Task: estimate the RPBE result for Si substituting for Ti at the (011) twin boundary in C54 TiSi2 (one antisite atom per 1.13 nm², with a the shortest axis and c the longest) (remark: not checked against measurements).
Answer: solute segregation energy to the energetically preferred site from a substitutional site in bulk TiSi$_2$ (negative if bound) -0.79 eV